Simulation summary

ferroelectric orthorhombic hafnium oxide, nitrogen on the oxygen site adjacent to nitrogen on the oxygen site (NO–NO), charge +1, spin 1/2, on the O site with 3 Hf at a mean 2.10 Å and the O site with 3 Hf at a mean 2.10 Å, about C1 symmetry, nucleus: Hf with 6 O at 2.04 to 2.25 Å and 1 N at 2.35 Å, 3.2 Å from the atom with the most spin
functional: PBEsol on HSE06 geometries
remark: the electron may be partly the host's own
∫(ρ↑ − ρ↓) dV over the atom's Voronoi cell: 0.038 electrons

3C-silicon carbide (space group F-43m), beryllium on the silicon site (BeSi), 3C polytype, charge 0, spin 1, about C2v symmetry, nucleus: C with 4 Si at 1.89 to 1.90 Å, 3.0 Å from the atom with the most spin, mean of 4 alike
functional: r2SCAN on HSE06 geometries
∫(ρ↑ − ρ↓) dV over the atom's Voronoi cell: 0.048 electrons

zinc-blende SiGe, palladium on the silicon site (PdSi), an ordered alloy, charge -1, spin 1/2, about C1 symmetry, nucleus: Ge with 3 Si at 2.38 to 2.41 Å and 1 Pd at 2.42 Å, 2.42 Å from the atom with the most spin
functional: r2SCAN on HSE06 geometries
remark: not the lowest state that a search found; the ground state is unsure; sensitive to the k-mesh
∫(ρ↑ − ρ↓) dV over the atom's Voronoi cell: 0.192 electrons

Si (silicon), nickel at an interstitial site adjacent to sulfur at a substitutional site (Ni_i–S_Si), charge +1, spin 1/2, about C1 symmetry, nucleus: Ni with 1 S at 2.22 Å and 5 Si at 2.28 to 2.57 Å, part of the defect and with the most spin
functional: DD-PBE0 on HSE06 geometries
∫(ρ↑ − ρ↓) dV over the atom's Voronoi cell: 0.192 electrons

α-quartz SiO2 (space group P3221), B on Si's site next to Zr on Si's site, charge 0, spin 1/2, about C1 symmetry, nucleus: Si with 4 O at 1.60 to 1.64 Å, 3.01 Å from the atom with the most spin
functional: DD-PBE0 on HSE06 geometries
∫(ρ↑ − ρ↓) dV over the atom's Voronoi cell: -0.002 electrons

HfZrO4 (space group Pc), Si on Hf's site next to interstitial H, polar orthorhombic phase, Hf and Zr in alternate (001) planes, charge 0, spin 1/2, about C1 symmetry, nucleus: Si with 3 O at 1.64 to 1.66 Å, part of the defect and with the most spin
functional: PBEsol on HSE06 geometries
remark: this charge is never the stable one
∫(ρ↑ − ρ↓) dV over the atom's Voronoi cell: 0.362 electrons